Simulation summary

Au1 In3 Ti4 (P4/mmm, No. 123) | SevenNet-l3i5 (machine-learned potential) | volume 18.8 Å³/atom
chalcopyrite CdGeAs2 (I-42d), at 2 GPa | LAK | volume 25.9 Å³/atom